DFT results

DD-RSH-CAM with spin-orbit coupling predicts that IInTe (P3m1, #156) has a theoretical DD-RSH-CAM E<sub>g</sub>(min. direct) − E<sub>g</sub>(fundamental) of 0.00 eV. DD-RSH-CAM with spin-orbit coupling predicts that LiAgI2 (P-4m2) has a theoretical DD-RSH-CAM E<sub>g</sub>(min. direct) − E<sub>g</sub>(fundamental) of 0.00 eV. DD-RSH-CAM with spin-orbit coupling gives Cl<sub>6</sub>SnTl<sub>2</sub> (Fm-3m, #225) a theoretical DD-RSH-CAM E<sub>g</sub>(min. direct) − E<sub>g</sub>(fundamental) of 0.50 eV. DD-RSH-CAM with spin-orbit coupling gives F<sub>2</sub>Pb (P-3m1, #164) a theoretical DD-RSH-CAM E<sub>g</sub>(min. direct) − E<sub>g</sub>(fundamental) of 1.20 eV. DD-RSH-CAM with spin-orbit coupling predicts that BiBr3 (C2/m) has a theoretical DD-RSH-CAM E<sub>g</sub>(min. direct) − E<sub>g</sub>(fundamental) of 0.00 eV. DD-RSH-CAM with spin-orbit coupling predicts that hexagonal La<sub>2</sub>O<sub>3</sub> has a theoretical DD-RSH-CAM E<sub>g</sub>(min. direct) − E<sub>g</sub>(fundamental) of 0.16 eV. DD-RSH-CAM with spin-orbit coupling gives AgAlCs<sub>2</sub>P<sub>2</sub> (Ibam, #72) a theoretical DD-RSH-CAM E<sub>g</sub>(min. direct) − E<sub>g</sub>(fundamental) of 0.10 eV. DD-RSH-CAM with spin-orbit coupling gives CaCl<sub>6</sub>Pb<sub>2</sub> (Immm, #71) a theoretical DD-RSH-CAM E<sub>g</sub>(min. direct) − E<sub>g</sub>(fundamental) of 0.18 eV. DD-RSH-CAM with spin-orbit coupling predicts that Cl<sub>2</sub>GaLiTe (Pmn2<sub>1</sub>, #31) has a theoretical DD-RSH-CAM E<sub>g</sub>(min. direct) − E<sub>g</sub>(fundamental) of 0.16 eV. DD-RSH-CAM with spin-orbit coupling gives Ga4As3SCl (Pmn21) a theoretical DD-RSH-CAM E<sub>g</sub>(min. direct) − E<sub>g</sub>(fundamental) of 0.00 eV. DD-RSH-CAM with spin-orbit coupling predicts that F<sub>6</sub>InLiTl<sub>2</sub> (Fm-3m, #225) has a theoretical DD-RSH-CAM E<sub>g</sub>(min. direct) − E<sub>g</sub>(fundamental) of 0.00 eV. DD-RSH-CAM with spin-orbit coupling gives CuGaI4 (I-4) a theoretical DD-RSH-CAM E<sub>g</sub>(min. direct) − E<sub>g</sub>(fundamental) of 0.20 eV. DD-RSH-CAM with spin-orbit coupling gives AsBO<sub>3</sub> (Cc, #9) a theoretical DD-RSH-CAM E<sub>g</sub>(min. direct) − E<sub>g</sub>(fundamental) of 0.29 eV.